Within rVV10, Au2N2C2SO (Pm) is found to have a volumetric mass density of 5.662 g/cc, a nearest-neighbor distance averaged over all atoms of 1.464 Å, an a-axis lattice constant of 3.440 Å, an angle between the a and c axes of the conventional cell of 94.49 ° and an Au-site bond length averaged over the 2 nearest neighbours of 2.054 Å.

In3AlN4 (Pm) was studied in r2SCAN, where its volumetric mass density equals 6.268 g/cc, its nearest-neighbor distance averaged over all atoms equals 2.021 Å, its a-axis lattice constant equals 5.552 Å, its lattice constant b equals 3.417 Å, its c-axis lattice parameter equals 5.969 Å and its angle between the a and c axes of the conventional cell equals 90.23 °.

Within r2SCAN, TaZrVN3 (P3) is found to have a volumetric mass density of 9.060 g/cc, a nearest-neighbor distance averaged over all atoms of 2.073 Å, an a-axis lattice constant of 5.175 Å, a c-axis lattice parameter of 5.771 Å and a mean first-shell distance at the Zr site of 2.182 Å.

Within r2SCAN, GeS2 (Pna21) is found to have a volumetric mass density of 3.158 g/cc, a nearest-neighbor distance averaged over all atoms of 2.220 Å, an a-axis lattice constant of 6.062 Å, a lattice constant b of 7.955 Å, a c-axis lattice parameter of 5.965 Å and a Ge-site bond length averaged over the 4 nearest neighbours of 2.229 Å. Experiment gives GeS2 (orthorhombic, Fdd2) a density of 2.94 g/cm³ (single crystal).

BeZnS2 (Pmn21) was studied in r2SCAN, where its volumetric mass density equals 3.413 g/cc, its nearest-neighbor distance averaged over all atoms equals 2.155 Å, its a-axis lattice constant equals 3.614 Å, its lattice constant b equals 7.277 Å, its c-axis lattice parameter equals 5.126 Å and its Be-site bond length averaged over the 4 nearest neighbours equals 2.137 Å.

Within HSE06, ordered Zn0.5Cd0.5Se0.25Te0.75 (C2) is found to have a volumetric mass density of 5.584 g/cc, a nearest-neighbor distance averaged over all atoms of 2.606 Å, an a-axis lattice constant of 13.85 Å, a lattice constant b of 6.265 Å, a c-axis lattice parameter of 6.260 Å and an angle between the a and c axes of the conventional cell of 116.5 °.

Within r2SCAN, Ta2Mo (Fmmm) is found to have a volumetric mass density of 14.77 g/cc, a nearest-neighbor distance averaged over all atoms of 2.715 Å, an a-axis lattice constant of 3.228 Å, a lattice constant b of 4.734 Å, a c-axis lattice parameter of 13.47 Å and a Ta-site bond length averaged over the 14 nearest neighbours of 3.016 Å.

HfSnS4 (P-3m1) (1 + 1 superlattice) was studied in r2SCAN+D3(BJ), where its volumetric mass density equals 5.193 g/cc, its nearest-neighbor distance averaged over all atoms equals 2.554 Å, its a-axis lattice constant equals 3.644 Å, its c-axis lattice parameter equals 11.83 Å, its mean Hf–neighbor distance (6 nearest neighbors) equals 2.544 Å and its mean Sn–neighbor distance (6 nearest neighbors) equals 2.565 Å.